DFT results

With LDA, we obtain for a neutral zirconium-site vacancy in a sheet of TiZr3S8 (36 atoms per supercell) a conduction band minimum below the vacuum level of 5.66 eV.

Calculations on the SnPtSc2(010) surface (space group P2_1/m, #11) (4.4 Å thick layer) with r2SCAN yield a conduction band minimum below the vacuum level of 3.81 eV.

Calculations on the AgNa4I5(11-20) surface (space group R-3m, #166) (8.9 Å thick layer) with r²SCAN-L yield a conduction band minimum below the vacuum level of 2.33 eV.

With vdW-DF, we obtain for the ThCr2Si2-type Ru2BaAs2(101) surface (space group I4/mmm, #139) (3.9 Å thick layer) a conduction band minimum below the vacuum level of 3.79 eV.

With rev-vdW-DF2, we obtain for the Y2S2Se(100) surface (space group Immm, #71) (12.0 Å thick layer) a conduction band minimum below the vacuum level of 3.48 eV.

Calculations on the (010) surface of Cu2CdGeS3Te (space group Cm) (11.9 Å film) with HSE06 yield a conduction band minimum below the vacuum level of 4.17 eV.

With rVV10, we obtain for the Si(010) surface (space group C2/m, #12) (hydrogen-terminated film, 7.7 Å thick) a conduction band minimum below the vacuum level of 3.29 eV.

With r²SCAN+rVV10, we obtain for Sb substituting for Se in a sheet of CrSeBr (1 in 12) (remark: doubtful) a conduction band minimum below the vacuum level of 5.70 eV.

Calculations on a sheet of H4NI (space group P4/nmm) (1 layer) with BEEF-vdW yield a conduction band minimum below the vacuum level of 2.96 eV.

Calculations on the Y3LaS6(010) surface (space group P2_1/m, #11) (7.9 Å thick layer) with PBEsol yield a conduction band minimum below the vacuum level of 3.70 eV.

Calculations on an ultrathin sheet of CoSbS3 (space group C2/m, #12) (number of layers: 1) with r2SCAN yield a conduction band minimum below the vacuum level of 5.09 eV.

Calculations on the AlGa2P3(100) surface (space group C2, #5) (17.3 Å thick layer) with HSE06@PBE yield a conduction band minimum below the vacuum level of 4.03 eV.

With HSE06, we obtain for a sheet of In4Se3S (remark: doubtful) a conduction band minimum below the vacuum level of 4.14 eV.

With r2SCAN, we obtain for the IrNaRb2Br6(10-10) surface (space group P-3m1, #164) (19.1 Å thick layer) a conduction band minimum below the vacuum level of 3.05 eV.

With r2SCAN, we obtain for the Ni2CoNaO6(010) surface (space group C2/m, #12) (12.5 Å thick layer) a conduction band minimum below the vacuum level of 5.24 eV.

With rev-vdW-DF2, we obtain for a sheet of Ge2SeTe (space group Pmc21) (2 layers) (remark: doubtful: the cells may differ in a second way, such as a distortion that only some of them made, so their differences needn't come from the stated change) a conduction band minimum below the vacuum level of 3.89 eV.

Calculations on the GaO(010) surface (space group Immm, #71) (4.0 Å thick layer) with SCAN+rVV10 yield a conduction band minimum below the vacuum level of 2.96 eV.

With rev-vdW-DF2, we obtain for an ultrathin sheet of WO2F2 (space group Cc, #9) (thickness of 2 layers) a conduction band minimum below the vacuum level of 6.86 eV.

With PBEsol, we obtain for the HfZnN2(11-20) surface (space group P3m1, #156) (4.8 Å thick layer) a conduction band minimum below the vacuum level of 2.55 eV.

Calculations on an ultrathin sheet of SnZrSe4 with HSEsol yield a conduction band minimum below the vacuum level of 6.04 eV.

With HSE12s, we obtain for the BiAuTe(001) surface (space group P2_13, #198) (6.9 Å thick layer) a conduction band minimum below the vacuum level of 4.33 eV.

Calculations on an ultrathin sheet of Sn2CdI6 (space group C2/m, #12) (thickness of 2 layers) with LDA yield a conduction band minimum below the vacuum level of 4.23 eV.

Calculations on the Si2CGe(100) surface (space group C2, #5) (6.9 Å thick layer) with LDA yield a conduction band minimum below the vacuum level of 4.65 eV.

With PBEsol, we obtain for the Tl4CsI5(001) surface (space group Immm, #71) (12.5 Å thick layer) a conduction band minimum below the vacuum level of 2.73 eV.

With r2SCAN, we obtain for the (11-20) surface of RbHoS2 (space group R-3m) (6.0 Å film) (remark: not the ground state) a conduction band minimum below the vacuum level of 3.18 eV.

Calculations on an ultrathin sheet of Ti2ZrHfSe8 with HSEsol yield a conduction band minimum below the vacuum level of 5.27 eV.

Measurements on Cu2O (cuprite, Pn-3m) find an electron affinity of 3.1 eV (300 K, approximate). Calculations on the Cu2O(311) surface (space group Pn-3m, #224) (5.1 Å thick layer) with HSE06 yield a conduction band minimum below the vacuum level of 4.06 eV.

Calculations on a sheet of Hf2Zr3Se10 (space group C2/m) (2 layers) with rVV10 yield a conduction band minimum below the vacuum level of 5.24 eV.

Calculations on the Si3C(11-20) surface (space group P-6m2, #187) (6.8 Å thick layer) with r2SCAN yield a conduction band minimum below the vacuum level of 4.74 eV.

Calculations on the TlSe-type InTlTe2(101) surface (8.1 Å thick layer) with LDA yield a conduction band minimum below the vacuum level of 4.20 eV.

With r2SCAN, we obtain for the Ag2BaGeS4(001) surface (space group I222, #23) (4.0 Å thick layer) a conduction band minimum below the vacuum level of 3.39 eV.

Calculations on the Gd2Te3(100) surface (space group Pnma, #62) (17.9 Å thick layer) with PBEsol yield a conduction band minimum below the vacuum level of 4.69 eV.